Relaxed structures from a DFT study of SiMe3(NMe2) adsorbed on AlN(10-10), with one F on each top Al and one H on each top N

They can include metastable forms and reference structures, such as a clean host or a free molecule. Learned potentials proposed many of the starting structures, and made any amorphous part.

A slab (Al48C5F12H27N49Si), relaxed in r2SCAN+rVV10 with the first 60 atoms held:
142
Lattice="10.556 0 0 -4.6852 8.7729 0 0 0 33" pbc="T T F"
F 1.662 0.183 5
F 4.399 1.645 5
F 7.137 3.107 5
F -0.681 4.57 5
F 2.057 6.031 5
F 4.794 7.494 5
H 8.136 1.237 5.637
H 0.318 2.699 5.636
H 3.056 4.161 5.636
H 5.794 5.623 5.637
H -2.025 7.085 5.637
H 0.713 8.548 5.637
Al 1.38 0.71 6.552
N 8.307 0.917 6.597
Al 4.118 2.172 6.552
N 0.489 2.379 6.597
Al 6.856 3.635 6.552
N 3.227 3.841 6.597
Al -0.963 5.097 6.552
N 5.964 5.304 6.597
Al 1.775 6.559 6.552
N -1.854 6.766 6.597
Al 4.513 8.021 6.552
N 0.884 8.228 6.597
Al 6.636 0.751 7.45
Al -1.182 2.213 7.45
Al 1.556 3.675 7.45
Al 4.294 5.137 7.45
Al -3.524 6.599 7.45
Al -0.787 8.061 7.45
N 3.015 0.944 7.467
N 5.753 2.406 7.467
N -2.066 3.868 7.467
N 0.672 5.33 7.467
N 3.41 6.792 7.467
N -4.408 8.254 7.467
N 6.924 0.213 9.236
N -0.894 1.675 9.236
N 1.843 3.137 9.236
N 4.581 4.599 9.236
N -3.237 6.062 9.236
N -0.499 7.524 9.236
Al 0 0 9.25
Al 2.738 1.462 9.25
Al 5.476 2.924 9.25
Al -2.342 4.386 9.25
Al 0.395 5.848 9.25
Al 3.133 7.311 9.25
Al 5.278 0.001 10.14
Al 8.015 1.463 10.14
Al 0.197 2.925 10.14
Al 2.935 4.387 10.14
Al 5.673 5.849 10.14
Al -2.146 7.311 10.14
N 1.646 0.213 10.15
N 4.383 1.675 10.15
N 7.121 3.137 10.151
N -0.697 4.6 10.151
N 2.041 6.062 10.15
N 4.779 7.524 10.15
Al 1.369 0.731 11.939
N 8.292 0.943 11.928
Al 4.107 2.194 11.94
N 0.474 2.406 11.929
Al 6.844 3.656 11.941
N 3.213 3.868 11.928
Al -0.974 5.119 11.942
N 5.95 5.33 11.929
Al 1.763 6.58 11.941
N -1.868 6.792 11.93
Al 4.501 8.042 11.94
N 0.87 8.254 11.929
Al 6.647 0.731 12.829
N 3.016 0.942 12.84
Al -1.173 2.195 12.826
N 5.753 2.406 12.844
Al 1.566 3.657 12.827
N -2.066 3.869 12.846
Al 4.304 5.118 12.828
N 0.672 5.331 12.846
Al -3.513 6.578 12.83
N 3.409 6.792 12.844
Al -0.775 8.04 12.83
N -4.408 8.253 12.84
Al 10.543 0.022 14.622
N 6.922 0.211 14.611
Al 2.727 1.484 14.622
N 9.659 1.675 14.607
Al 5.467 2.945 14.63
N 1.844 3.139 14.608
Al 8.204 4.402 14.635
N 4.583 4.6 14.61
Al 0.388 5.864 14.635
N -3.235 6.058 14.616
Al 3.12 7.329 14.631
N -0.498 7.52 14.616
N 1.657 0.19 15.468
Al 8.027 1.438 15.525
N 4.395 1.65 15.474
Al 0.21 2.9 15.517
N 7.134 3.106 15.487
Al 2.95 4.364 15.525
N -0.681 4.569 15.485
Al 5.681 5.833 15.522
N 2.059 6.032 15.487
Al -2.138 7.297 15.521
N 4.793 7.5 15.473
Al 0.602 8.757 15.524
H 1.489 0.506 16.43
H 4.224 1.968 16.434
H 4.624 7.817 16.435
H 6.989 3.416 16.456
H -0.836 4.863 16.456
H 1.881 6.324 16.457
F 8.328 0.888 17.069
F 0.504 2.336 17.059
F 3.248 3.806 17.066
F 5.929 5.337 17.09
F -1.89 6.829 17.098
F 0.877 8.273 17.09
H 8.884 3.115 18.061
H 1.086 4.511 18.138
H 0.245 6.105 18.122
H 8.026 4.689 18.164
C -2.07 3.878 18.735
C 0.634 5.297 18.749
H 7.699 3.406 19.33
H 1.434 5.726 19.36
H -0.57 1.75 19.532
Si -0.73 4.586 19.836
H 1.148 1.927 19.919
H -1.896 6.708 20.195
C 0.128 2.004 20.329
N -0.159 3.321 20.869
C -1.43 5.977 20.862
H 0.03 1.248 21.117
H -0.663 6.504 21.432
H -2.19 5.622 21.56
H 1.78 3.667 21.694
C 0.715 3.647 21.98
H 0.459 4.62 22.4
H 0.607 2.902 22.776

A slab (Al48C5F12H27N49Si), relaxed in r2SCAN+rVV10 with the first 60 atoms held:
142
Lattice="10.556 0 0 -4.6852 8.7729 0 0 0 33" pbc="T T F"
F 1.662 0.183 5
F 4.399 1.645 5
F 7.137 3.107 5
F -0.681 4.57 5
F 2.057 6.031 5
F 4.794 7.494 5
H 8.136 1.237 5.637
H 0.318 2.699 5.636
H 3.056 4.161 5.636
H 5.794 5.623 5.637
H -2.025 7.085 5.637
H 0.713 8.548 5.637
Al 1.38 0.71 6.552
N 8.307 0.917 6.597
Al 4.118 2.172 6.552
N 0.489 2.379 6.597
Al 6.856 3.635 6.552
N 3.227 3.841 6.597
Al -0.963 5.097 6.552
N 5.964 5.304 6.597
Al 1.775 6.559 6.552
N -1.854 6.766 6.597
Al 4.513 8.021 6.552
N 0.884 8.228 6.597
Al 6.636 0.751 7.45
Al -1.182 2.213 7.45
Al 1.556 3.675 7.45
Al 4.294 5.137 7.45
Al -3.524 6.599 7.45
Al -0.787 8.061 7.45
N 3.015 0.944 7.467
N 5.753 2.406 7.467
N -2.066 3.868 7.467
N 0.672 5.33 7.467
N 3.41 6.792 7.467
N -4.408 8.254 7.467
N 6.924 0.213 9.236
N -0.894 1.675 9.236
N 1.843 3.137 9.236
N 4.581 4.599 9.236
N -3.237 6.062 9.236
N -0.499 7.524 9.236
Al 0 0 9.25
Al 2.738 1.462 9.25
Al 5.476 2.924 9.25
Al -2.342 4.386 9.25
Al 0.395 5.848 9.25
Al 3.133 7.311 9.25
Al 5.278 0.001 10.14
Al 8.015 1.463 10.14
Al 0.197 2.925 10.14
Al 2.935 4.387 10.14
Al 5.673 5.849 10.14
Al -2.146 7.311 10.14
N 1.646 0.213 10.15
N 4.383 1.675 10.15
N 7.121 3.137 10.151
N -0.697 4.6 10.151
N 2.041 6.062 10.15
N 4.779 7.524 10.15
Al 1.369 0.732 11.94
N 8.293 0.944 11.929
Al 4.106 2.194 11.942
N 0.475 2.406 11.929
Al 6.844 3.656 11.941
N 3.212 3.868 11.93
Al -0.975 5.118 11.94
N 5.95 5.33 11.93
Al 1.764 6.58 11.939
N -1.868 6.792 11.929
Al 4.503 8.043 11.94
N 0.87 8.255 11.929
Al 6.647 0.734 12.827
N 3.014 0.945 12.846
Al -1.171 2.194 12.828
N 5.752 2.407 12.846
Al 1.567 3.654 12.83
N -2.067 3.868 12.844
Al 4.306 5.116 12.831
N 0.673 5.329 12.841
Al -3.514 6.58 12.829
N 3.411 6.791 12.84
Al -0.778 8.044 12.826
N -4.407 8.255 12.844
Al -0.009 0.022 14.63
N 6.925 0.215 14.609
Al 2.729 1.478 14.635
N -0.892 1.676 14.61
Al 5.469 2.941 14.636
N 1.845 3.134 14.616
Al 8.201 4.406 14.631
N 4.583 4.596 14.617
Al 0.382 5.871 14.622
N 7.318 6.06 14.611
Al 3.122 7.334 14.622
N -0.502 7.524 14.608
N 1.659 0.183 15.487
Al 8.031 1.44 15.525
N 4.399 1.645 15.484
Al 0.205 2.909 15.523
N 7.141 3.109 15.487
Al 2.942 4.374 15.521
N -0.682 4.577 15.474
Al 5.683 5.835 15.523
N 2.053 6.04 15.467
Al -2.134 7.287 15.525
N 4.79 7.5 15.472
Al 0.605 8.749 15.518
H -0.851 4.894 16.435
H 1.884 6.356 16.429
H 4.62 7.818 16.433
H 1.512 0.494 16.455
H 4.245 1.94 16.455
H 6.963 3.397 16.457
F 8.333 0.882 17.065
F 0.454 2.412 17.09
F 3.187 3.907 17.099
F 5.96 5.362 17.092
F -1.835 6.739 17.07
F 0.899 8.185 17.061
H 3.416 0.191 18.064
H 6.175 1.609 18.072
H 5.333 3.205 18.066
H 2.557 1.764 18.161
C 3.029 0.962 18.734
C 5.733 2.397 18.686
H 2.253 0.498 19.348
H 6.542 2.827 19.285
H -0.334 7.595 19.652
Si 4.388 1.69 19.798
H 1.419 7.655 19.902
H 3.265 3.84 20.14
C 0.442 7.846 20.375
N 4.99 0.443 20.831
C 3.7 3.096 20.814
H 0.348 7.157 21.223
H 4.464 3.604 21.405
H 7.013 0.653 21.459
H 2.917 2.753 21.493
C 5.984 0.775 21.833
H 5.866 1.806 22.17
H 5.876 0.125 22.71

A slab (Al48C5F12H27N49Si), relaxed in r2SCAN+rVV10 with the first 60 atoms held:
142
Lattice="10.556 0 0 -4.6852 8.7729 0 0 0 33" pbc="T T F"
F 1.662 0.183 5
F 4.399 1.645 5
F 7.137 3.107 5
F -0.681 4.57 5
F 2.057 6.031 5
F 4.794 7.494 5
H 8.136 1.237 5.637
H 0.318 2.699 5.636
H 3.056 4.161 5.636
H 5.794 5.623 5.637
H -2.025 7.085 5.637
H 0.713 8.548 5.637
Al 1.38 0.71 6.552
N 8.307 0.917 6.597
Al 4.118 2.172 6.552
N 0.489 2.379 6.597
Al 6.856 3.635 6.552
N 3.227 3.841 6.597
Al -0.963 5.097 6.552
N 5.964 5.304 6.597
Al 1.775 6.559 6.552
N -1.854 6.766 6.597
Al 4.513 8.021 6.552
N 0.884 8.228 6.597
Al 6.636 0.751 7.45
Al -1.182 2.213 7.45
Al 1.556 3.675 7.45
Al 4.294 5.137 7.45
Al -3.524 6.599 7.45
Al -0.787 8.061 7.45
N 3.015 0.944 7.467
N 5.753 2.406 7.467
N -2.066 3.868 7.467
N 0.672 5.33 7.467
N 3.41 6.792 7.467
N -4.408 8.254 7.467
N 6.924 0.213 9.236
N -0.894 1.675 9.236
N 1.843 3.137 9.236
N 4.581 4.599 9.236
N -3.237 6.062 9.236
N -0.499 7.524 9.236
Al 0 0 9.25
Al 2.738 1.462 9.25
Al 5.476 2.924 9.25
Al -2.342 4.386 9.25
Al 0.395 5.848 9.25
Al 3.133 7.311 9.25
Al 5.278 0.001 10.14
Al 8.015 1.463 10.14
Al 0.197 2.925 10.14
Al 2.935 4.387 10.14
Al 5.673 5.849 10.14
Al -2.146 7.311 10.14
N 1.646 0.213 10.15
N 4.383 1.675 10.15
N 7.121 3.137 10.151
N -0.697 4.6 10.151
N 2.041 6.062 10.15
N 4.779 7.524 10.15
Al 1.369 0.732 11.941
N 8.293 0.944 11.929
Al 4.106 2.194 11.941
N 0.475 2.406 11.93
Al 6.843 3.655 11.94
N 3.212 3.868 11.93
Al -0.974 5.118 11.94
N 5.95 5.33 11.929
Al 1.765 6.58 11.94
N -1.868 6.793 11.929
Al 4.502 8.043 11.94
N 0.87 8.255 11.929
Al 6.647 0.732 12.828
N 3.014 0.945 12.846
Al -1.17 2.191 12.83
N 5.751 2.406 12.845
Al 1.568 3.653 12.831
N -2.065 3.866 12.841
Al 4.304 5.117 12.828
N 0.673 5.329 12.84
Al -3.516 6.581 12.826
N 3.411 6.793 12.843
Al -0.776 8.044 12.826
N -4.409 8.256 12.845
Al 10.546 0.016 14.634
N 6.926 0.214 14.609
Al 2.731 1.478 14.635
N -0.892 1.672 14.616
Al 5.463 2.943 14.632
N 1.845 3.134 14.617
Al -2.355 4.408 14.622
N 4.58 4.597 14.611
Al 0.384 5.871 14.622
N 7.316 6.061 14.608
Al 3.124 7.332 14.629
N -0.498 7.525 14.608
N 1.662 0.182 15.483
Al 8.024 1.446 15.523
N 4.402 1.646 15.488
Al 0.205 2.911 15.521
N 7.136 3.114 15.475
Al 2.944 4.372 15.523
N -0.685 4.577 15.469
Al 5.683 5.825 15.524
N 2.052 6.037 15.473
Al -2.132 7.287 15.515
N 4.792 7.493 15.486
Al 0.608 8.75 15.525
H 6.968 3.431 16.436
H -0.854 4.893 16.43
H 1.882 6.356 16.433
H 1.507 0.478 16.454
H 4.222 1.935 16.458
H 4.643 7.805 16.454
F 8.275 0.947 17.089
F 0.452 2.439 17.098
F 3.22 3.892 17.091
F 5.982 5.278 17.071
F -1.838 6.726 17.058
F 0.913 8.19 17.064
H 3.432 0.157 18.036
H 6.514 7.519 18.019
H 2.583 1.745 18.142
H -0.177 0.33 18.223
C 3 0.905 18.706
C -4.398 8.259 18.74
H 3.823 1.303 19.307
H 5.385 7.776 19.343
H 7.331 6.021 19.552
H -1.462 5.915 19.686
Si 1.693 0.111 19.805
C -2.384 6.185 20.226
H 0.64 2.258 20.381
N -2.36 7.553 20.705
C 1.059 1.431 20.962
H -2.486 5.491 21.07
H -0.277 7.595 21.134
H 0.275 1.043 21.615
H 1.846 1.848 21.594
C -1.252 7.784 21.611
H 3.43 0.04 21.975
H -1.323 7.125 22.485
